Simulation summary

DFT-PBEsol run on CsRbO [#216], biaxially strained by -0.5% in the (001) plane finished: min. optical phonon freq. at Γ (imag. as negative) = 98.92 cm-1, mean clamped-ion dielectric constant = 4.073
DFT-PBEsol run on YScSi2O7 [#5], [100] axis strained uniaxially by +1% finished: min. optical phonon freq. at Γ (imag. as negative) = 122.5 cm-1, mean clamped-ion dielectric constant = 3.465, long-wavelength index of refraction (isotropic average) = 1.861
PBE+D3 run on TlAlPAs [#156] finished: min. optical phonon freq. at Γ (imag. as negative) = 46.33 cm-1
EAM (force field) run on WMo2 [#69], biaxially strained by +1.5% in the (001) plane finished: min. optical phonon freq. at Γ (imag. as negative) = 129.1 cm-1
DFT-PBEsol run on barium monosilicide (BaSi) [#63] finished: min. optical phonon freq. at Γ (imag. as negative) = 74.09 cm-1
DFT-PBEsol run on titanium dioxide (TiO2) [#137], constrained to the ZrO2 lattice finished: min. optical phonon freq. at Γ (imag. as negative) = -142.2 cm-1, mean clamped-ion dielectric constant = 8.855, long-wavelength index of refraction (isotropic average) = 2.976, signed birefringence (nε − nω) = -0.602; vs measured: unstrained TiO2 (phase not stated): refractive index = 2.6 (at 1060 nm, 298 K); unstrained TiO2 (rutile, P42/mnm): electronic permittivity = 7.37 (weighted mean over directions), size of the birefringence = 0.287 (visible)
BLYP run on TaC [P-6m2], on the lattice of MoC finished: min. optical phonon freq. at Γ (imag. as negative) = 538.6 cm-1
DFT-PBEsol run on aluminum nitride (AlN), uniaxially strained by +2.4% along [11-20], zero transverse strain finished: min. optical phonon freq. at Γ (imag. as negative) = 235.8 cm-1, mean clamped-ion dielectric constant = 4.614; vs measured: unstrained AlN (P63mc): electronic permittivity = 4.6
SevenNet-0 (machine-learned potential) run on ScAsSe2Te, sheet, on the lattice of ScSbSe2Te finished: min. optical phonon freq. at Γ (imag. as negative) = 10.41 cm-1
MACE-MPA-0 (machine-learned potential) run on NdAuAl [P63/mmc] finished: min. optical phonon freq. at Γ (imag. as negative) = 53.26 cm-1
PET-OMAD-S (machine-learned potential) run on GeSi2 [#156] finished: min. optical phonon freq. at Γ (imag. as negative) = 69.48 cm-1
PBE+D3(BJ) run on TaF5 [I4/m] finished: min. optical phonon freq. at Γ (imag. as negative) = -87.93 cm-1, mean clamped-ion dielectric constant = 2.270, long-wavelength index of refraction (isotropic average) = 1.507, signed birefringence (nε − nω) = -0.004
MACE-MPA-0+D3(BJ) (machine-learned potential) run on BaAl2ZrO6 [R32] finished: min. optical phonon freq. at Γ (imag. as negative) = -252.6 cm-1
CHGNet 0.3.0 (machine-learned potential) run on CuPt-ordered GaAlAs2, [0001] axis strained uniaxially by -1.5% finished: min. optical phonon freq. at Γ (imag. as negative) = 23.89 cm-1
DFT (LDA) run on MnCrGe2 [Fm-3m] finished: min. optical phonon freq. at Γ (imag. as negative) = 145.2 cm-1
PET-OMat-S (machine-learned potential) run on K2OsMoO6 [#123] finished: min. optical phonon freq. at Γ (imag. as negative) = 114.5 cm-1
PET-OMat-S (machine-learned potential) run on PdPtGeSi [Pm] finished: min. optical phonon freq. at Γ (imag. as negative) = 54.29 cm-1
DFT-PBEsol run on Ti2SiGe [#187], -2.4% equibiaxial strain in (0001), other strain components zero finished: min. optical phonon freq. at Γ (imag. as negative) = 189.6 cm-1
PET-MAD-S 1.6 (machine-learned potential) run on Cu3PBi [#25] (remark: doubtful: it relaxed to a cell whose proportions differ from the given one's by over 8%) finished: min. optical phonon freq. at Γ (imag. as negative) = 56.93 cm-1
DFT-PBEsol run on GeSb2Se4 [I-4m2] finished: min. optical phonon freq. at Γ (imag. as negative) = -107.8 cm-1
PET-MAD-S 1.6 (machine-learned potential) run on CuAsF4 [#65] finished: min. optical phonon freq. at Γ (imag. as negative) = -299.1 cm-1
DFT (LDA) run on rutile SnO2 [P42/mnm], -2% biaxial strain in the (110) plane finished: min. optical phonon freq. at Γ (imag. as negative) = 19.46 cm-1
SevenNet-l3i5 (machine-learned potential) run on PbZnS2 [#166] finished: min. optical phonon freq. at Γ (imag. as negative) = -88.18 cm-1
DFT-PBEsol run on Sc5GaN6 [#164] finished: min. optical phonon freq. at Γ (imag. as negative) = 93.80 cm-1